Calculated properties

When Pca2₁ HfO2 with 25% Zr on the cation sites (zero external stress, single Hf24Zr8O64 SQS cell, concerted ferroelectric switching via tetragonal geometry) is calculated with LDA (remark: the same calculation in r2SCAN+rVV10 missed its lab check; real films switch at far lower fields), the forward intrinsic coercive field (maximum-slope estimate from the switching path) is 17.1 MV/cm and the backward-switching intrinsic E_c, from the steepest gradient of the energy–polarization path is 17.0 MV/cm. We ran rev-vdW-DF2 on the elementary step CHCCHC* + * → CHCCH* + C* on Ir(111) and found that its transition-state C–C bond length for the bond being broken is 2.09 Å, its magnitude of the imaginary frequency at the transition state in the rigid-slab approximation is 436 cm^-1, its net atomic Bader charges summed over the adsorbate in the transition state is -0.73 e and its zero-point energy correction to the forward activation energy is -0.10 eV. When the reaction CHNH2(a) → CHNH(a) + H(a) on RhSi(011) in the MnP structure with Si termination (axes b < a < c) is calculated with harmonic transition-state theory on RPBE//rev-vdW-DF2 (remark: the barrier may be too low, as DFT didn't follow the whole path), the log10 of the rate constant of the forward reaction in s⁻¹ at 200 °C is 6.4, the log10 of the rate constant of the forward reaction in s⁻¹ at 300 °C is 7.4, the log10 of the rate constant of the forward reaction in s⁻¹ at 400 °C is 8.2 and the base-10 logarithm of the per-site reverse rate constant in s⁻¹ at 300 °C and unit coverages is 7.2. We ran transition-state theory with Eckart tunneling on r2SCAN-D4//ωB97X-D3(BJ) on the gas-phase ligand-exchange reaction Ga(C2H5)3 + SiH2Cl2 → Ga(C2H5)2Cl + SiH2ClCH2CH3 (remark: not checked against measurements) and found that its log₁₀ of the rate coefficient in cm³ molecule⁻¹ s⁻¹ at 100 °C in the high-pressure limit is -26.8, its log₁₀ of the rate coefficient in cm³ molecule⁻¹ s⁻¹ at 200 °C in the high-pressure limit is -24.4, its log₁₀ of the rate coefficient in cm³ molecule⁻¹ s⁻¹ at 300 °C in the high-pressure limit is -22.9 and its log₁₀ of the rate coefficient in cm³ molecule⁻¹ s⁻¹ at 400 °C in the high-pressure limit is -21.7.